Simulation summary

[r2SCAN meta-GGA] am-InGaZnO4, O atom (bonded to 1 In and 3 Zn; 3.43 Å from the defect) at an O vacancy (charge 0; the missing O was bonded to 3 In and 1 Zn; nearest metals Zn at 1.6 Å, In at 1.6 Å, In at 2.3 Å, In at 2.5 Å and Ga at 3.6 Å) (remark: such values missed their lab check; a learned potential made the glass): ¹⁷O C_Q = 3.33 MHz, ηQ = 0.84